Computed values

Calculations on LuMo2SiC (space group Cmcm) with r2SCAN yield a density of 8.67 g/cm³, an energy above competing phases of 85 meV/atom, a cohesive energy of 6.02 eV/atom and a states at Fermi level of 0.48 per eV per atom.
Calculations on Th2Hf2Cu2O (space group I4/mmm) with r2SCAN yield a density of 11.42 g/cm³, an energy above competing phases of 176 meV/atom, a cohesive energy of 5.86 eV/atom and a states at Fermi level of 0.68 per eV per atom.
With r2SCAN, we obtain for MoAl (space group P-3m1) a density of 6.76 g/cm³, a cohesive energy of 4.67 eV/atom and a states at Fermi level of 0.513 per eV per atom.
In experiments on NbN (phase not stated), the density is 8.41 g/cm³ (X-ray) and the cohesive energy is 347 kcal/mol. With r2SCAN, we obtain for NbN (space group P-6m2) a density of 8.28 g/cm³, an energy above competing phases of 12 meV/atom, a cohesive energy of 6.94 eV/atom and a states at Fermi level of 0.15 per eV per atom.
Calculations on ErIr2Pt (space group P4/mmm) with PBEsol yield a density of 19.44 g/cm³, an energy above competing phases of 126 meV/atom and a states at Fermi level of 0.75 per eV per atom.
Calculations on Hf10NiSnSb4 (space group I422) with r2SCAN yield a density of 12.23 g/cm³, an energy above competing phases of 24 meV/atom, a cohesive energy of 5.63 eV/atom and a states at Fermi level of 0.61 per eV per atom.
Calculations on Be5Zn7P8 (space group P-4m2) with r2SCAN yield a density of 3.86 g/cm³ and a cohesive energy of 3.08 eV/atom.
Calculations on Ti2Ni8IrPtAl4 (space group Cmm2) with r2SCAN yield a density of 8.87 g/cm³, an energy above competing phases of 114 meV/atom, a cohesive energy of 5.17 eV/atom and a states at Fermi level of 0.68 per eV per atom.
When ThC (Fm-3m) is measured, the density is 10.62 g/cm³ (B1) and the cohesive energy is 1435 kJ/mol (heats of formation). Calculations on rock-salt ThC (space group Fm-3m) with r2SCAN+rVV10 yield a density of 10.60 g/cm³, an energy above competing phases of -5 meV/atom, a cohesive energy of 7.46 eV/atom and a states at Fermi level of 0.41 per eV per atom.
With r2SCAN+rVV10, we obtain for V4CN (space group P-3m1) a density of 6.05 g/cm³, a cohesive energy of 6.21 eV/atom and a states at Fermi level of 0.574 per eV per atom.
In the lab, Ta0.5Hf0.5C (alloy, rock salt, Fm-3m) shows a density of 13.6 g/cm³ (X-ray diffraction). With r2SCAN, we obtain for HfTaC2 (space group Fd-3m) a density of 13.58 g/cm³, an energy above competing phases of -14 meV/atom, a cohesive energy of 8.32 eV/atom and a states at Fermi level of 0.27 per eV per atom.
With r2SCAN, we obtain for HfO(OH)2 (space group P2_1/c) a density of 7.20 g/cm³, an energy above competing phases of 43 meV/atom and a cohesive energy of 5.64 eV/atom.
With r2SCAN+rVV10, we obtain for Ba3ReN4Br (space group Pnma) a density of 6.19 g/cm³, an energy above competing phases of -93 meV/atom and a cohesive energy of 5.23 eV/atom.
Calculations on YBiHf2O8 (space group P1) with r2SCAN yield a density of 8.63 g/cm³, an energy above competing phases of 30 meV/atom and a cohesive energy of 6.46 eV/atom.
Calculations on YPaC3 (space group P4/nmm) with r2SCAN yield a density of 7.77 g/cm³, a cohesive energy of 7.09 eV/atom and a states at Fermi level of 0.38 per eV per atom.
Calculations on Cu2Mg11S12 (space group R-3m) with r2SCAN yield a density of 3.01 g/cm³, an energy above competing phases of 14 meV/atom and a cohesive energy of 3.97 eV/atom.
With r2SCAN, we obtain for ZrTe (space group I4_1md) a density of 7.47 g/cm³, an energy above competing phases of 13 meV/atom, a cohesive energy of 5.01 eV/atom and a states at Fermi level of 0.06 per eV per atom.
Calculations on palmierite-type Ba3Nb2O8 (space group R-3m) with r2SCAN yield a density of 5.32 g/cm³, an energy above competing phases of 24 meV/atom and a cohesive energy of 6.37 eV/atom.
Calculations on InZr2SbTe2 (space group P-4m2) with r2SCAN yield a density of 7.60 g/cm³, an energy above competing phases of 11 meV/atom, a cohesive energy of 4.28 eV/atom and a states at Fermi level of 0.16 per eV per atom.
Calculations on RbMg13 (space group Fm-3c) with r2SCAN yield a density of 1.77 g/cm³, a cohesive energy of 1.60 eV/atom and a states at Fermi level of 0.233 per eV per atom.
Calculations on Mo5B6 (space group Cmmm) with r2SCAN yield a density of 8.34 g/cm³, an energy above competing phases of 46 meV/atom, a cohesive energy of 6.39 eV/atom and a states at Fermi level of 0.40 per eV per atom.
Calculations on L21 Co2ZrAl with r2SCAN yield a density of 6.98 g/cm³, an energy above competing phases of -86 meV/atom, a cohesive energy of 5.20 eV/atom and a states at Fermi level of 0.24 per eV per atom.
With r2SCAN, we obtain for Ti2Ta5V2Ge3C6 (space group P63/mmc) a density of 10.33 g/cm³, a cohesive energy of 7.04 eV/atom and a states at Fermi level of 0.40 per eV per atom.
With r2SCAN, we obtain for MgTi3N (space group Pm-3m) a density of 4.14 g/cm³, an energy above competing phases of 97 meV/atom, a cohesive energy of 4.89 eV/atom and a states at Fermi level of 0.59 per eV per atom.
With r2SCAN, we obtain for Fe5Co4B2 (space group I4_1/amd) a density of 7.91 g/cm³, an energy above competing phases of 34 meV/atom, a cohesive energy of 5.17 eV/atom and a states at Fermi level of 0.39 per eV per atom.
In the lab, TaN (P-62m) shows a density of 14.3 g/cm³ (ε, hexagonal) and a cohesive energy of 7.8 eV per atom (hexagonal, atomization enthalpy at 298 K, thermochemical cycle). Calculations on epsilon-TaN (space group P-62m) with r2SCAN yield a density of 14.25 g/cm³, an energy above competing phases of -108 meV/atom, a cohesive energy of 7.73 eV/atom and a states at Fermi level of 0.08 per eV per atom.
Calculations on CuZr5Te4 (space group P-6m2) with r2SCAN+rVV10 yield a density of 7.43 g/cm³, an energy above competing phases of 143 meV/atom, a cohesive energy of 5.16 eV/atom and a states at Fermi level of 0.25 per eV per atom.
With r2SCAN, we obtain for Ta3Mo2B2 (space group Cmmm) a density of 13.32 g/cm³, an energy above competing phases of 34 meV/atom, a cohesive energy of 7.36 eV/atom and a states at Fermi level of 0.36 per eV per atom.
With r2SCAN, we obtain for V2WC3 (space group P6_3/mmc) a density of 9.50 g/cm³, an energy above competing phases of 119 meV/atom, a cohesive energy of 7.03 eV/atom and a states at Fermi level of 0.42 per eV per atom.
With r2SCAN, we obtain for YMgPt (space group P-62m) a density of 8.04 g/cm³, an energy above competing phases of 7 meV/atom, a cohesive energy of 4.85 eV/atom and a states at Fermi level of 0.78 per eV per atom.
With r2SCAN, we obtain for CaCo2O4 (space group P2_1/m) a density of 4.94 g/cm³, an energy above competing phases of -37 meV/atom and a cohesive energy of 5.19 eV/atom.
With r2SCAN, we obtain for Sr7Sn3O2 (space group Cmmm) a density of 4.88 g/cm³, an energy above competing phases of 99 meV/atom, a cohesive energy of 3.78 eV/atom and a states at Fermi level of 0.35 per eV per atom.